formula, system, theory, remark, "In 1s binding energy shift in the initial-state approximation, relative to the In mean in the pristine film [eV]", initial-state ΔBE(In 1s) vs. the same atom without the defect [eV]
amorphous InGaZnO4, "In atom (bonded to 5 O; 2.91 Å from the defect) at an O vacancy (charge 0; the missing O was bonded to 3 In and 1 Zn; nearest metals In at 1.3 Å, In at 2.1 Å, Zn at 2.2 Å, In at 2.9 Å and Ga at 3.0 Å)", DFT-r2SCAN, not checked against measurements; a learned potential made the glass; with the core hole its sign may differ, 0.68, 0.41
amorphous-phase In2O3, "In atom (bonded to 6 O; 3.56 Å from the defect) at an O vacancy (charge +2; the missing O was bonded to 3 In; nearest metals In at 2.1 Å, In at 2.1 Å, In at 2.3 Å, In at 3.5 Å and In at 3.6 Å)", DFT-r2SCAN, "not checked against measurements; a learned potential made the glass; includes a lasting rearrangement of the glass; without the cell's charged background, about 0.2 eV higher per unit of positive charge; with the core hole its sign may differ", -0.42, -0.44
amorphous phase of In-Ga-Zn-O with 4:2:3 cation stoichiometry, "In atom (bonded to 5 O; 2.78 Å from the defect) at an O vacancy holding one H (charge -1; as H on metal; the missing O was bonded to 1 In, 1 Ga and 1 Zn; nearest metals Zn at 1.8 Å, In at 1.8 Å, In at 2.8 Å, In at 2.9 Å and Ga at 3.1 Å)", DFT-r2SCAN, "not checked against measurements; a learned potential made the glass; metals trap two of the electrons, and in HSE06 such forms are almost never as stable as charge +1; without the cell's charged background, about 0.2 eV higher per unit of positive charge; with the core hole its sign may differ", 0.26, 0.30
amorphous phase of In-Ga-Zn-O with 2:1:1 cation stoichiometry, "In atom (with a share of the trapped electrons; neighbours O at 2.12, 2.18, 2.20 and 2.33 Å; nearest metal In at 2.98 Å; 1.92 Å from the defect) at an O vacancy (charge 0; the missing O was bonded to 4 In; nearest metals In at 1.7 Å, In at 1.9 Å, In at 2.4 Å, In at 2.7 Å and In at 3.6 Å)", DFT-r2SCAN, not checked against measurements; a learned potential made the glass; with the core hole its sign may differ, 0.56, 0.38